Simulation summary

We ran r2SCAN meta-GGA on ScGaAl6N8 (P1, triclinic) (remark: doubtful: it includes the strain energy of another functional's geometry) and found that its energy of mixing from GaAl3N4 and ScAl3N4 in the Cm structure is 5.195 meV/atom.